Calculated properties

BH3 adsorbed on Ru(0001) precovered with 1.3 hfac per nm², 1.59 nm² cell, hfac: hexafluoroacetylacetonate
functional: rev-vdW-DF2
minimum adsorbate–surface B–Ru distance: 2.15 Å
minimum adsorbate–surface H–Ru distance: 1.85 Å
B-H bond length of the adsorbed species: 1.31 Å